Calculated properties

formula & symmetry & case & theory & result & experimental value \\
\hline
Al8C3N4 & R-3m & P substituting for C (6-fold site), 1 in 9 & PBEsol & density of states within about 0.4 eV of the Fermi energy 0.129 states/eV per atom & - \\
Ir & - & (311) surface plane, 10.4 Å film & HSE03 & WF 5.33 eV & Ir (fcc, Fm-3m): work function 5.27 eV \\
Y3ScO6 & R-3 & S substituting for O (site 2 of 2), 1 in 24 & GW (G0W0@r²SCAN) & computed largest energy gap near the Fermi level 5.845 eV; computed electronic gap between occupied and empty levels 5.845 eV & - \\
Al2CuMo5 & P-4m2, #115 & - & PBEsol & density of states within about 0.4 eV of the Fermi energy 0.627 states/eV per atom & - \\
Pt8Ta & I4/mmm, #139 & (001) surface plane, 3.9 Å film & HISS & computed band gap Eg 0.00 eV & - \\
Al3NbTi2 & P-3m1, #164 & (10-10) surface plane, 7.8 Å film & PBEsol & E_surf 2.05 J/m2 & - \\
CuCa2Ge2 & C2/m, #12 & Hf substitutional on Ca (Hf_Ca) (11-fold site), 1 in 12 & r²SCAN+D3(BJ)-ATM & density of states within about 0.4 eV of the Fermi energy 0.257 states/eV per atom & - \\
Pb2NaRbAs2 & Cm, #8 & - & PET-MAD-S 1.6 (machine-learned potential) & average volume per atom 31.8 Å^3/atom & - \\